{"formula": "cubic gallium aluminum arsenide (Ga7AlAs8)", "sg": "F-43m, No. 216", "case": "Al-site K, atomically ordered alloy", "xc": "r²SCAN", "distance from the K atom to its nearest neighbour, As (charge 0) [Å]": 2.82, "displacement of the K atom from the lattice site (charge 0) [Å]": 1.20, "distance from the K atom to its nearest neighbour, As (charge -1) [Å]": 2.80, "displacement of the K atom from the lattice site (charge -1) [Å]": 1.02, "distance from the K atom to its nearest neighbour, As (charge -2) [Å]": 2.86, "displacement of the K atom from the lattice site (charge -2) [Å]": 0.98}